Simulation summary

Sn5InSe6 (C2/m, no. 12) was studied in r2SCAN+rVV10, where its absorption cross section per particle volume (C_abs/V) for a small sphere immersed in water, 400 to 700 nm equals 9.0 μm²/μm³ and its absorption cross section per particle volume (C_abs/V) for a small sphere immersed in water, 700 to 1350 nm equals 3.1 μm²/μm³.
Within r²SCAN, Au7Ca2Ge2 (C2/m, no. 12) is found to have an absorption cross section per particle volume (C_abs/V) for a small sphere immersed in water, 400 to 700 nm of 22 μm²/μm³ and an absorption cross section per particle volume (C_abs/V) for a small sphere immersed in water, 700 to 1350 nm of 4.0 μm²/μm³.
Within r²SCAN, Pd4La3Ge4 (Immm, no. 71) is found to have an absorption cross section per particle volume (C_abs/V) for a small sphere immersed in water, 400 to 700 nm of 19 μm²/μm³ and an absorption cross section per particle volume (C_abs/V) for a small sphere immersed in water, 700 to 1350 nm of 8.3 μm²/μm³.
Within r²SCAN, Ru2Ti3 (P4/mmm, no. 123) is found to have an absorption cross section per particle volume (C_abs/V) for a small sphere immersed in water, 400 to 700 nm of 7.7 μm²/μm³ and an absorption cross section per particle volume (C_abs/V) for a small sphere immersed in water, 700 to 1350 nm of 4.0 μm²/μm³.
CuPdLa2 (P21/m, no. 11) was studied in r²SCAN, where its absorption cross section per particle volume (C_abs/V) for a small sphere immersed in water, 400 to 700 nm equals 23 μm²/μm³ and its absorption cross section per particle volume (C_abs/V) for a small sphere immersed in water, 700 to 1350 nm equals 6.5 μm²/μm³.
Within r²SCAN, W4SiB (P4/mcc, no. 124) is found to have an absorption cross section per particle volume (C_abs/V) for a small sphere immersed in water, 400 to 700 nm of 12 μm²/μm³ and an absorption cross section per particle volume (C_abs/V) for a small sphere immersed in water, 700 to 1350 nm of 5.5 μm²/μm³.
Sc2Eu2Ge2O (I4/mmm, no. 139) was studied in r²SCAN, where its absorption cross section per particle volume (C_abs/V) for a small sphere immersed in water, 400 to 700 nm equals 17 μm²/μm³ and its absorption cross section per particle volume (C_abs/V) for a small sphere immersed in water, 700 to 1350 nm equals 5.6 μm²/μm³.
Within r²SCAN, LaCa3B24 (Cmmm, no. 65) is found to have an absorption cross section per particle volume (C_abs/V) for a small sphere immersed in water, 400 to 700 nm of 4.4 μm²/μm³ and an absorption cross section per particle volume (C_abs/V) for a small sphere immersed in water, 700 to 1350 nm of 12 μm²/μm³.
Within r²SCAN, ZnIrCaSi2 (I-4m2, no. 119) is found to have an absorption cross section per particle volume (C_abs/V) for a small sphere immersed in water, 400 to 700 nm of 19 μm²/μm³ and an absorption cross section per particle volume (C_abs/V) for a small sphere immersed in water, 700 to 1350 nm of 6.6 μm²/μm³.
Within r²SCAN, Cu2AuInS4 (I-42m) is found to have an absorption cross section per particle volume (C_abs/V) for a small sphere immersed in water, 400 to 700 nm of 8.0 μm²/μm³ and an absorption cross section per particle volume (C_abs/V) for a small sphere immersed in water, 700 to 1350 nm of 32 μm²/μm³.
Within r²SCAN, Mg3PdPt2 (P4/mmm) is found to have an absorption cross section per particle volume (C_abs/V) for a small sphere immersed in water, 400 to 700 nm of 20 μm²/μm³ and an absorption cross section per particle volume (C_abs/V) for a small sphere immersed in water, 700 to 1350 nm of 4.3 μm²/μm³.
Within r²SCAN, Sr (R-3m) is found to have an absorption cross section per particle volume (C_abs/V) for a small sphere immersed in water, 400 to 700 nm of 65 μm²/μm³ and an absorption cross section per particle volume (C_abs/V) for a small sphere immersed in water, 700 to 1350 nm of 9.0 μm²/μm³.
Within r²SCAN, Au2Ru3Y8 (Cmmm, no. 65) is found to have an absorption cross section per particle volume (C_abs/V) for a small sphere immersed in water, 400 to 700 nm of 21 μm²/μm³ and an absorption cross section per particle volume (C_abs/V) for a small sphere immersed in water, 700 to 1350 nm of 7.3 μm²/μm³.
Within r²SCAN, filled skutterudite Fe4EuP12 is found to have an absorption cross section per particle volume (C_abs/V) for a small sphere immersed in water, 400 to 700 nm of 4.0 μm²/μm³ and an absorption cross section per particle volume (C_abs/V) for a small sphere immersed in water, 700 to 1350 nm of 2.0 μm²/μm³.
SnHg2GeAs4 (I-4, no. 82) was studied in r2SCAN+rVV10, where its absorption cross section per particle volume (C_abs/V) for a small sphere immersed in water, 400 to 700 nm equals 11 μm²/μm³ and its absorption cross section per particle volume (C_abs/V) for a small sphere immersed in water, 700 to 1350 nm equals 3.3 μm²/μm³.
Within r²SCAN, ZnNi2Mg2 (P4/mbm, no. 127) is found to have an absorption cross section per particle volume (C_abs/V) for a small sphere immersed in water, 400 to 700 nm of 17 μm²/μm³ and an absorption cross section per particle volume (C_abs/V) for a small sphere immersed in water, 700 to 1350 nm of 5.4 μm²/μm³.